DFT results

We ran DFT-LDA on Ba<sub>2</sub>CoO<sub>3</sub> [Immm, No. 71] (remark: doubtful: it includes the strain energy of another functional's geometry) and found that its ΔH<sub>f</sub> is -2.35 eV atom⁻¹. We ran optB88-vdW on TaNbSi [Fmmm, No. 69] and found that its ΔH<sub>f</sub> is -0.46 eV atom⁻¹. When CaMgAu2 [P4/mmm] is calculated with MS-B86bl, the ΔH<sub>f</sub> is -0.69 eV atom⁻¹. When ordered In<sub>0.5</sub>Al<sub>0.5</sub>S [Pnma, No. 62] is calculated with DFT (PBEsol), the ΔH<sub>f</sub> is -0.74 eV atom⁻¹.